Formula; Symmetry; Method; E_f [eV per atom]
Ag4GeSb3Te8; R-3m; r²SCAN+rVV10; -0.09
Pt₂TaZn; P4/mmm, no. 123; r2SCAN; -0.70
La2Ni2Pt5In; P4/mbm; r2SCAN; -0.83
Au₆Cu₅V; Immm, no. 71; r2SCAN; -0.04
AcCaN₄Os₂; I4/mmm, no. 139; r2SCAN; -0.68
ScCr4Al8; I4/mmm; r2SCAN; -0.27
CuY₆Zn₅; Cmmm, no. 65; r2SCAN; -0.35
Cl₆PbSnV; P3̄1c, no. 163; r²SCAN+U+rVV10; -1.31